Computed values

[rev-vdW-DF2] elementary step SiHF3* + * → SiF3* + H* on Ru(0001) (remark: this method missed its lab check; it probably has a faster way to split; no saddle was found on the path): maximum energy along the proposed reaction path, relative to the adsorbed reactant = 0.09 eV, Ea,app along the proposed path (gas-phase reactant as reference) = -0.13 eV
[rev-vdW-DF2] reaction Ti(CH3CH(CH3)O)3(NH2)* → Ti(CH3CH(CH3)OH)(CH3CH(CH3)O)2(NH)* on N/Ti-terminated TiN(100) (remark: this method missed its lab check; no saddle, and the path may rise further; the top lies below the separated reactants or products): maximum energy along the proposed reaction path, relative to the adsorbed reactant = 1.63 eV